{"compound": "a-SiO2 at a surface coverage of 4.1 OH/nm²", "system": "reaction O-H* + O-Al(acac)2* → (O)2Al(acac)* + Hacac (later ligand exchange; following O-H* + Al(acac)3 → O-Al(acac)2* + Hacac; the grafted Al is bonded to one O of the surface), in-plane supercell area of 1.45 nm²", "method": "r2SCAN+rVV10", "remark": "this method missed its lab check on barriers; may be largely strain; one patch of a glass that a learned potential made", "E_a [eV]": 1.36, "reverse energy barrier from the product state before desorption [eV]": 0.28, "overall barrier E_b (biggest climb from any state to a downstream state, up to and including desorption) [eV]": 1.91}
{"compound": "fluorinated monoclinic ZrO2(-111), with 18.0 F per nm²", "system": "ligand transfer F* + AlCl(CH3)2 → Cl* + AlF(CH3)2, which hands Cl to a top Zr atom (originally bonded to 5 F and 3 O; already with 1 Cl in place of as many F), 1.33 nm² cell", "method": "ωB97M-V//r2SCAN+rVV10", "remark": "r2SCAN+rVV10 missed its lab check on barriers; a lower path may exist; the starting surface has a lower form; the surface is metastable, as it has a lower form", "reaction barrier with respect to the adsorbed reactant [eV]": 0.76, "transition-state energy vs. reactants at infinite separation [eV]": -0.73, "transition-state energy relative to the adsorbed products [eV]": 0.23}
{"compound": "β-Si3N4(0001) with NH2 at 6.0 × 10¹⁴ cm⁻² and NH at 6.0 × 10¹⁴ cm⁻²", "system": "reaction N-H* + SnCl4 → N-SnCl3* + HCl (first ligand exchange), in-plane supercell area of 1.50 nm²", "method": "RPBE//r2SCAN+rVV10", "remark": "r2SCAN+rVV10 missed its lab check on barriers", "ΔE‡ relative to the adsorbed reactants [eV]": 1.21, "relative energy of the TS (separated reactants = 0) [eV]": 1.31, "reverse energy barrier from the product state before desorption [eV]": 0.09, "overall barrier E_b (biggest climb from any state to a downstream state, up to and including desorption) [eV]": 1.31}
{"compound": "otherwise H-terminated GaN(000-1)", "system": "reaction C2H5* + H* → C2H6(g) (recombinative desorption) at two neighbouring top atoms (N-C2H5 and N-H), H-covered to 0.75 monolayer, 1.05 nm² periodic surface cell", "method": "r2SCAN+rVV10", "remark": "this method missed its lab check on barriers; a spin crossing wasn't calculated; its electronic state is in doubt", "activation energy E_a [eV]": 3.81, "energy barrier of the reverse surface reaction, from adsorbed products [eV]": 0.26}
{"compound": "HfSiO4 glass", "system": "reaction Si-O + HBr → Si-Br + H-O of one molecule with one Si-O bond, for the bond with the lowest-lying transition state identified", "method": "r2SCAN on r2SCAN+rVV10 geometries", "remark": "barely checked against measurements; a learned potential made the glass; probably about 0.2 eV too low, to judge by coupled cluster on molecules; the search is unsure in glasses with a metal; the molecule may have easier ways to react; counts from a state in which the molecule or bond has already parted; the attacked bond doesn't fully break; a higher saddle may lie on the way; the molecule is no longer intact at the start", "energy barrier relative to the most stable pre-reaction complex at the bond [eV]": 0.55}
{"compound": "amorphous Y2O3", "system": "reaction Y-O + H2 → Y-H + H-O of one molecule with one Y-O bond, at one 2.32 Å bond picked for a low transition state, with the attacked Y bonded to 6 O, and the leaving O to 3 Y at angles of 96° and 131° to the bond", "method": "r2SCAN+rVV10", "remark": "barely checked against measurements; a learned potential made the glass; other bonds change too; probably about 0.2 eV too low, to judge by coupled cluster on molecules; the search is unsure in glasses with a metal; includes the molecule's move from another atom, where it may react more easily", "energy barrier relative to the most stable pre-reaction complex at the bond [eV]": 0.09}
{"compound": "clean (110)-oriented GaSb surface", "system": "reaction Si2H6(g) → SiH3* + SiH3* (dissociative adsorption; SiH3 goes to the Sb atom and SiH3 to the Ga atom) at two bonded surface atoms (bare Ga and bare Sb), A = 1.58 nm² per surface cell", "method": "rev-vdW-DF2//r2SCAN+rVV10", "remark": "r2SCAN+rVV10 missed its lab check on barriers", "activation energy with respect to the adsorbed reactant [eV]": 1.53, "saddle-point energy relative to the separated reactants [eV]": 1.05, "reverse activation energy [eV]": 1.76, "effective energy barrier (largest climb from any state to any later state on the path) [eV]": 1.53}
{"compound": "bare rutile-phase TiO2(110) slab", "system": "ligand transfer O* + Htfac → O-H* + tfac* (tfac = trifluoroacetylacetonate), which hands tfac to a top Ti atom (originally bonded to 5 O), surface area of 1.15 nm² per cell", "method": "RPBE//r2SCAN+rVV10", "remark": "not checked against measurements; sensitive to the slab's thickness; the barrier may be largely the molecule's release from another site", "reaction barrier with respect to the adsorbed reactant [eV]": 0.24, "transition-state energy vs. reactants at infinite separation [eV]": 0.61, "reverse activation energy [eV]": 0.71, "overall activation barrier (maximum energy increase from any state to a subsequent one) [eV]": 0.61}
{"compound": "clean GaAs(110)", "system": "reaction NH3(g) → NH2* + H* (dissociative adsorption; NH2 goes to the Ga atom and H to the As atom) at two bonded surface atoms (bare Ga and bare As), 1.35 nm² cell", "method": "rev-vdW-DF2//r2SCAN+rVV10", "remark": "r2SCAN+rVV10 missed its lab check on barriers", "activation energy with respect to the adsorbed reactant [eV]": 2.07, "saddle-point energy relative to the separated reactants [eV]": 0.93, "reverse activation energy [eV]": 0.97}
{"compound": "otherwise H-covered Ge(001)-2×1", "system": "reaction F* + H* → HF(g) (recombinative desorption) at neighbouring atoms of two dimers in one row (Ge-F and Sn-H), 2.56 nm² cell", "method": "HSE06-D3(BJ)//r2SCAN+rVV10", "remark": "r2SCAN+rVV10 missed its lab check on barriers", "activation energy E_a [eV]": 1.68, "energy barrier of the reverse surface reaction, from adsorbed products [eV]": 0.51, "max(E_j − E_i) over all states i and later states j of the reaction path, including the desorbed state [eV]": 1.68}
{"compound": "H-terminated Si(001)-(2×1) except at the reaction site", "system": "reaction GeH3Cl(g) → GeH3* + Cl* (dissociative adsorption) at neighbouring atoms of two dimers in one row (bare Si and bare Si), A = 2.36 nm² per surface cell", "method": "r2SCAN+rVV10", "remark": "this method missed its lab check on barriers", "activation energy with respect to the adsorbed reactant [eV]": 0.15, "saddle-point energy relative to the separated reactants [eV]": -0.28, "reverse activation energy [eV]": 2.66, "effective energy barrier (largest climb from any state to any later state on the path) [eV]": 0.15}
{"compound": "(100)-oriented germanium (2×1 surface, 1 OH + 1 H on each dimer, all OH on one side of the dimer row)", "system": "etch step (*Ge)2(*GeH)Ge(OH) + HF(g) → (*Ge)2GeF(OH) + *GeH2 (HF breaking the Ge-Ge dimer bond), Ge centre, initial d(Ge–O) = 1.80 Å, d(Ge–Ge) = 2.44, 2.45, 2.51 Å, breaking the bond initially 2.51 Å long, 1.28 nm² cell", "method": "RPBE//r2SCAN+rVV10", "remark": "r2SCAN+rVV10 missed its lab check on barriers", "reaction barrier measured from the adsorbed initial state [eV]": 1.69, "relative TS energy (separated reactants = 0) [eV]": 1.20, "reverse activation energy [eV]": 1.25}